{"formula": "gaseous Sc(NEtMe)(OH)", "case": "name: (ethylmethylamido)(hydroxo)scandium", "xc": "ωB97M-V//ωB97X-D3(BJ)", "remark": "not checked against measurements", "first adiabatic ionization energy [eV]": 5.24}
{"formula": "amorphous In-Ga-Zn oxide (In:Ga:Zn = 2:1:3)", "case": "Ga atom (with a share of the trapped electrons; neighbours O at 1.87, 1.88 and 1.92 Å; nearest metal Zn at 2.39 Å; 3.56 Å from the defect) at an O vacancy holding one H (charge -1; as H on metal; the missing O was bonded to 1 In and 3 Zn; nearest metals Zn at 2.0 Å, Zn at 2.2 Å, In at 2.2 Å, Zn at 2.4 Å and Zn at 3.2 Å)", "xc": "LAK ΔSCF on r²SCAN geometries", "remark": "not checked against measurements; a learned potential made the glass; it may ionize in a larger cell; metals trap two of the electrons, and in HSE06 such forms are almost never as stable as charge +1; without the cell's charged background, about 0.2 eV higher per unit of positive charge", "Ga 2p BE shift vs. mean Ga BE of the defect-free film [eV]": -0.74}
{"formula": "bare W(110) surface", "case": "O atom (bonded to C and Si) of intact adsorbed Si(OEt)4, adsorbed at an areal density of 0.88/nm²", "xc": "PBEsol ΔSCF on r²SCAN+rVV10 geometries", "remark": "not checked against measurements; partly dissociated, with a bond stretched by over 18%; at best metastable, as a reacted form is lower; the hole is probably overscreened in this small cell", "core-level O 1s binding-energy shift (relative to O bonded to C and Si in gaseous Si(OEt)4, after adding the adsorbate-free surface's work function) [eV]": -0.40}
{"formula": "anatase (TiO2)", "case": "vanadium atom occupying a Ti lattice site, charge -1, spin 1, about C2v symmetry, nucleus: O with 3 Ti at 1.90 to 2.01 Å, 4.28 Å from the atom with the most spin, mean of 2 alike", "xc": "HSE06", "principal component of A(¹⁷O) with the smallest absolute value [MHz]": -0.33, "oxygen-17 hyperfine interaction tensor eigenvalue with the middle absolute value [MHz]": -0.57, "largest-magnitude principal value of the ¹⁷O hyperfine tensor [MHz]": -0.78, "core spin-polarisation contribution to A_iso(¹⁷O) [MHz]": 0.01}
{"formula": "3-atom Mg cluster on the bare GaAs(110) surface", "case": "adsorbed without reacting with the surface", "xc": "rev-vdW-DF2", "remark": "the same calculation in r2SCAN+rVV10 missed its lab check; may include a change of the surface itself; the flat form isn't level", "relative energy of the upright or heaped isomer with respect to the flat-lying isomer [eV]": 1.46}
{"formula": "amorphous In-Ga oxide (In:Ga = 1:1)", "case": "Ga atom (with a share of the trapped electrons; neighbours O at 1.91, 1.93 and 1.98 Å; nearest metal Ga at 2.45 Å; 2.26 Å from the defect) at an O vacancy holding one H (charge -1; as H on metal; the missing O was bonded to 2 In and 2 Ga; nearest metals Ga at 2.3 Å, In at 2.3 Å, Ga at 2.5 Å, In at 2.7 Å and Ga at 2.8 Å)", "xc": "r2SCAN", "remark": "such values missed their lab check; a learned potential made the glass; it may ionize in a larger cell; metals trap two of the electrons, and in HSE06 such forms are almost never as stable as charge +1", "⁷¹Ga quadrupole coupling C_Q (eQV_zz/h) [MHz]": -28.0, "quadrupolar asymmetry parameter η_Q": 0.33}
{"formula": "PdSi", "sg": "Pnma", "case": "cleavage on the (100) plane, MnP-type structure, axes b < a < c, cut between atomic planes 0.83 Å apart, with Si outermost on both sides", "xc": "r2SCAN", "unrelaxed separation energy at an opening displacement of 0.15 Å [J m⁻²]": 0.107, "unrelaxed separation energy at an opening displacement of 0.3 Å [J m⁻²]": 0.372, "unrelaxed separation energy at an opening displacement of 0.45 Å [J m⁻²]": 0.719, "unrelaxed separation energy at an opening displacement of 0.6 Å [J m⁻²]": 1.097, "unrelaxed separation energy at an opening displacement of 0.8 Å [J m⁻²]": 1.595, "unrelaxed separation energy at an opening displacement of 1.05 Å [J m⁻²]": 2.151}
{"formula": "α-cristobalite SiO2(101) surface with 4.9 single silanol groups per nm²", "case": "O atom (in C10H24N3O3W; bonded to H and O; accepting 2 H bonds from O, donating an H bond to O) of the adsorbed product of the step O-W(NtBu)2(NMe2)* + O3 → O-W(NtBu)2(NMeCH2-OOOH)* (earlier: W(NtBu)2(NMe2)2 binds at O-H and loses NMe2 as HNMe2), adsorbed at an areal density of 0.61/nm²", "xc": "PBEsol ΔSCF on r²SCAN+rVV10 geometries", "remark": "not checked against measurements; the product may have lower forms; less sure, as electrons probably drifted into a level that the hole pulls down", "O 1s core-level shift with respect to O bound to another O in gaseous O3 [eV]": -2.54}
{"formula": "outward diffusion of O at the N-terminated ε-TaN(10-11) surface", "case": "1.2 oxygen atoms per square nanometer, reaching the best surface site from the best buried site no deeper than 2.15 Å", "xc": "BEEF-vdW on rescaled rev-vdW-DF2 geometries", "remark": "not checked against measurements; metastable, as a structure with a displaced host atom lies lower", "ZPE-uncorrected overall barrier [eV]": 0.05}
{"formula": "beta-Si3N4", "case": "Si antisite on the N site paired with a Si antisite on the N site, charge -1, spin 1/2, on the N site with 3 Si at a mean 1.73 Å and the N site with 3 Si at a mean 1.73 Å, about C1 symmetry, nucleus: Si with 4 Si at 2.17 to 2.25 Å, part of the defect, 3.31 Å from the atom with the most spin", "xc": "PBEsol on HSE06 geometries", "remark": "this charge is never the stable one", "Voronoi spin population of the atom [electrons]": 0.009}
{"formula": "reaction Cu(hfac)2* → Cu(hfac)* + hfac* on Al-terminated θ-CuAl2(001) precovered with 21.9 Cu per nm²", "case": "1.83 nm² cell, hfac: hexafluoroacetylacetonate", "xc": "harmonic transition-state theory on optB88-vdW//rev-vdW-DF2", "remark": "the same calculation in rev-vdW-DF2 missed its lab check on clean surfaces' barriers; the surface itself rearranges; the layer rearranges into a lower form than its reference; it may split as it lands; counts from the reactant's rearranged layer; the layer is metastable; only an estimate, as no saddle converged; may be too fast, as any rise to the separated fragments isn't counted", "log10 of the rate constant of the forward reaction in s⁻¹ at 200 °C": 6.8, "log10 of the rate constant of the forward reaction in s⁻¹ at 300 °C": 7.8, "log10 of the rate constant of the forward reaction in s⁻¹ at 400 °C": 8.5}
{"formula": "uncharged aqueous species [Pt(C5H7O2)(OH)3(H2O)2]", "case": "octahedral, singlet, ligand bound by 1 C; ligand, in any protonation state: acetylacetonate", "xc": "B3LYP-D4/C-PCM with no outer waters", "Pt–C(ligand) distance [Å]": 2.072, "shortest platinum–hydroxide bond length [Å]": 1.967, "greatest platinum–oxygen distance to coordinated OH⁻ [Å]": 2.019, "shortest Pt–OH2 bond length [Å]": 2.114, "longest Pt–OH2 bond length [Å]": 2.233}
{"formula": "4H-SiC", "sg": "P63mc", "case": "Mg atom occupying a Si lattice site paired with O at an interstitial site, 4H polytype, charge -1, spin 1/2, on the quasi-cubic site of Si, about Cs symmetry, nucleus: C with 4 Si at 1.86 to 1.90 Å, 2.83 Å from the atom with the most spin, mean of 2 alike", "xc": "PBEsol on HSE06 geometries", "isotropic ¹³C hyperfine coupling constant [MHz]": 18.8, "¹³C anisotropic hyperfine parameter b (A∥ = a + 2b) [MHz]": 4.18, "Voronoi spin population of the atom [electrons]": 0.040}
{"formula": "hydroxylated (111) surface of bixbyite-type In2O3 with a bridging OH coverage of 3.4 nm⁻²", "case": "surface In atom (bonded to 5 O, and to O of the adsorbate; 1.4 Å below the adsorbate-free surface's top heavy atom; one of 2 alike) beside reacted HCOOH (split into CHO2 (on In) and H (on O)), adsorbed at an areal density of 0.56/nm²", "xc": "HSE06 ΔSCF on r²SCAN+rVV10 geometries", "remark": "other products may be lower", "indium 3d5/2 core-electron binding energy shift (ΔCEBE) from the same level in the substrate [eV]": 0.27}
{"formula": "fluorinated monoclinic HfO2(-111), with 18.3 F per nm²", "case": "reaction Hf(tfac)4* → Hf vacancy + Hf(tfac)4(g) (tfac = trifluoroacetylacetonate) at a top Hf atom (originally bonded to 6 F; already out on the surface, 6.3 Å from its lattice site), in a rebuilt form of the surface, 1.31 nm² cell", "xc": "HSE06-D3(BJ)//r²SCAN+rVV10", "remark": "not checked against measurements; crowded by its periodic images; includes a rearrangement of the surface; the surface has many rebuilt forms, and lower ones may exist; the surface is metastable, as it has a lower form", "etch product desorption energy [eV]": 3.36}
{"formula": "C", "sg": "Fd-3m", "case": "Mg on C's site next to S on C's site, charge +1, spin 1/2, about C3v symmetry", "xc": "DD-PBE0 on HSE06 geometries", "total spin population on the C atoms [electrons]": 0.84, "total spin population on the Mg atoms [electrons]": 0.06, "total spin population on the S atoms [electrons]": 0.10}